First-principles data

In experiments on K2MnF4 (I4/mmm), the ordered moment is 4.5 μB (tetragonal, for Mn, neutron diffraction). Within PBEsol+U, K2MnF4 (space group I4/mmm) is found to have a maximum site-projected spin moment of 4.688 μB. Within DFT (PBE), monoclinic Mn2 O1 S1 (space group P21/m, #11) (-2.4% biaxial strain parallel to (100), zero out-of-plane strain) is found to have a maximum site-projected spin moment of 3.994 μB. Within DFT (PBE), Ca2CoSi3 (space group Pnnm) is found to have a maximum site-projected spin moment of 0.000 μB. rhombohedral F15 La1 Mn3 (space group R3m, #160) was studied in PBE+U, where its maximum site-projected spin moment equals 3.000 μB. Within PBE+U, tetragonal Co2 F8 Lu1 (space group I-42m, #121) is found to have a maximum site-projected spin moment of 3.060 μB. monoclinic Cu2 Li2 O6 Te1 (space group C2/m, #12) was studied in PBEsol+U, where its maximum site-projected spin moment equals 0.702 μB. A sheet of CoCl2 was studied in hybrid DFT (HSE06), where its maximum site-projected spin moment equals 2.677 μB. Within RPBE, cubic Co1 Cr4 Cu1 O8 (space group F-43m, #216) (remark: not the ground state) is found to have a maximum site-projected spin moment of 2.766 μB.